First-principles data

compound; space group; case; method; remark; result
homogeneous gas-phase ligand metathesis MoCl5 + SiH3N(CH3)2 → Mo(N(CH3)2)Cl4 + SiH3Cl; -; -; transition-state theory with Eckart tunneling on PBE0-D3(BJ)//ωB97X-D3(BJ); "not checked against measurements; overstated, as the saddle lies below the reactants"; "decadic logarithm of the reaction rate constant in cm³ per molecule per second at 100 °C in the high-pressure limit -17.8; decadic logarithm of the reaction rate constant in cm³ per molecule per second at 200 °C in the high-pressure limit -17.6; decadic logarithm of the reaction rate constant in cm³ per molecule per second at 300 °C in the high-pressure limit -17.4; decadic logarithm of the reaction rate constant in cm³ per molecule per second at 400 °C in the high-pressure limit -17.3"
reactant adduct in the vapor-phase protolysis step WCl5 + N2H4 → W(NH2NH)Cl4 + HCl; -; 2S+1 = 2; PBE0-D3(BJ)//ωB97X-D3(BJ); "not checked against measurements; strong spin-orbit coupling is left out"; enthalpy minus the summed enthalpies of the isolated reactants, all at 298 K -126.9 kJ/mol
RuO3(OH) + H → RuO3 + H2O reaction with all species adsorbed on Ru(10-15); -; -; harmonic transition-state theory on rev-vdW-DF2; "this method missed its lab check on barriers; the saddle is only one stage's, and another may be higher; DFT didn't follow the whole path"; "log10 k_fwd (s⁻¹ per site, unit coverages) at 200 °C 1.9; log10 k_fwd (s⁻¹ per site, unit coverages) at 300 °C 3.9; log10 k_fwd (s⁻¹ per site, unit coverages) at 400 °C 5.4; lg(k_rev/s⁻¹) at 300 °C, site-normalised, unit coverages 4.9"
(100)-oriented β-ZrF4 surface; -; reaction Zr* + 4 F* + CF3COOH(g) → Zr vacancy + ZrF3(CF3COO)(g) + HF(g) at a top Zr atom (originally bonded to 6 F), cell area 1.54 nm²; RPBE//r²SCAN+rVV10; r2SCAN+rVV10 missed its lab check on which materials etch; overall reaction energy per removed atom 1.12 eV
third transition state in the aqueous cleavage of the Si-F bond of SiF3-F by HO2⁻ (keeping its O-O bond); -; "3 further explicit waters, etchant at 1 mol/L, associative path; at this point: 3 H transfers"; B3LYP-D4/C-PCM; -; "silicon–fluorine separation along the bond to the leaving group 1.707 Å; imaginary frequency magnitude 702 cm⁻¹"
gas-phase reaction SiH3(SMe) → SiH2 + MeSH; -; -; transition-state theory on CCSD(T)//PBE0-D3(BJ); "not checked against measurements; the saddle lies below the separated products"; "log10 of the high-pressure-limit rate constant in s⁻¹ at 200 °C -14.5; log10 of the high-pressure-limit rate constant in s⁻¹ at 300 °C -9.6; log10 of the high-pressure-limit rate constant in s⁻¹ at 400 °C -6.1"
gas-phase reaction TiH(OMe)3 → Ti(OMe)2 + MeOH; -; -; ωB97M(2)//PBE0-D3(BJ); "not checked against measurements; the saddle lies below the separated products; the program warned about an electronic state; the products need a change of spin"; Δ‡H at 298 K (one step) 238.7 kJ/mol
free-standing Hf0.5Zr0.5O2 slab (parent phase: polar orthorhombic Pca21, orientation: (001), cation layers: 6); -; polar axis c, Hf and Zr in alternate planes, at +1.5% biaxial strain, bare, faces named by its polarization as cut; PBEsol on r²SCAN+rVV10 geometries; not checked against measurements; E_bulk(parent crystal, same strain) − E_bulk(monoclinic P21/c, unstrained) 79.5 meV per cation
Mo(CH3)F4* → MoF4* + CH3* on Mo(110); -; -; rev-vdW-DF2; this method puts whole depositions too far uphill; surface reaction energy ΔE, each adsorbate in its own cell -0.88 eV
isolated neutral Kr–Pb atom pair; -; interaction energy as a fraction of the bare internuclear repulsion, lowest state identified; scalar-relativistic r²SCAN; not checked against measurements; "interatomic screening function at 0.8 Å separation 0.0129; interatomic screening function at 0.9 Å separation 0.00901; interatomic screening function at 1 Å separation 0.00637"
RhSi; Pnma; B in an interstitial position; RPBE; not checked against measurements; "defect formation energy relative to the lowest-energy B site at the Rh-rich limit where a native defect becomes spontaneous 1.58 eV; defect formation energy relative to the lowest-energy B site at the Si-rich limit where a native defect becomes spontaneous 0.00 eV; E_f − E_f,min for B sites at mid-range chemical potentials 0.16 eV"
amorphous oxide with a metal composition of In:Ga:Zn = 3:1:2; -; O atom (bonded to 1 In, 1 Ga and 1 Zn at 1.84 to 2.32 Å), pristine, quenched model 4; r²SCAN with semicore states; "such values missed their lab check; a learned potential made the glass"; ¹⁷O C_Q -3.48 MHz